When a bismuth atom occupying a copper lattice site (site 1 of 2) in enargite-type Cu₃SbS₄ (1 in 12) is calculated with LDA, the electronic DOS in a window of about ±0.4 eV centered on the Fermi energy is 0.279 states/eV per atom.

When neutral antisite tellurium on the selenium sublattice (next to 3 Hf) in HfZrSe₂Te₂ (space group P3̄m1) (48-atom cell, from the pure elements) is calculated with PET-OMat-S (machine-learned potential) (remark: doubtful: it includes the strain energy of another functional's geometry), the defect formation enthalpy ΔH_f is 0.8 eV.

When the (100) facet of Ag₄Zn (space group C2/m) (9.5 Å film) is calculated with AM05, the calculated energy gap is 0.0 eV.

When a neutral B-on-S antisite (site 3 of 6) in Ag9BS6 (space group P1) (32-atom cell, from the pure elements) is calculated with PBEsol, the defect formation enthalpy ΔH_f is 2.4 eV.

When bulk AgInTe2 (I-42d) is measured, the smallest direct gap is 1.12 eV (300 K, absorption). When the (010) surface of AgInTe2 (space group Pna21) (13.6 Å film) is calculated with PBEsol, the calculated minimum vertical band gap is 0.830 eV.

When an yttrium atom occupying a scandium lattice site in Sc₂SbBi (space group P6₃/mmc) (1 in 16) is calculated with PBEsol, the ΔE_sub is -0.2 eV.

When BaSrLaO3 (space group C2/c) is calculated with r2SCAN, the calculated energy gap is 0.0 eV.

We ran HSE06 on a neutral arsenic vacancy (site 2 of 3) in Ga₆As₅Sb (space group Pmm2) (24-atom cell, from the pure elements) (remark: doubtful: it includes the strain energy of another functional's geometry) and found that its defect formation enthalpy ΔH_f is 3.5 eV.

When Se substituting for O (next to 4 In) in In3AlO6 (space group P-6m2) (1 in 18) is calculated with MACE-MPA-0 (machine-learned potential), the ΔE_sub is 2.4 eV.

We ran r2SCAN on a neutral nitrogen vacancy in Y₆Al₂N (space group Fm3̄m) (36-atom cell, from the pure elements) and found that its defect formation enthalpy ΔH_f is 4.3 eV.

We ran HSE06 on the (112̄0) facet of Zr₂Se (space group P6₃/mmc) (6.9 Å film) (remark: doubtful: it includes the strain energy of another functional's geometry) and found that its γ_surf is 1.6 J/m^2.

When V2Co3 (space group P21/m) is calculated with HSE06, the calculated energy gap is 0.0 eV.

When a phosphorus atom occupying a nitrogen lattice site in CaLa₂SnN (space group P2/m) (1 in 6) is calculated with HSE06, the electronic DOS in a window of about ±0.4 eV centered on the Fermi energy is 0.387 states/eV per atom.

When a neutral barium vacancy (13-fold site) in Ba₄BiTeO (space group Cmcm) (28-atom cell, from the pure elements) is calculated with PET-MAD-S 1.6 (machine-learned potential), the defect formation enthalpy ΔH_f is 0.5 eV.

When the (010) facet of Ba₂HfOS₃ (space group Immm) (10.0 Å film) is calculated with HSEsol, the EA is 2.3 eV.

We ran TM on a cobalt atom occupying an aluminum lattice site in Heusler TiCu₂Al (1 in 8) (remark: doubtful) and found that its net spin magnetic moment per cell is 2.033 μ_B.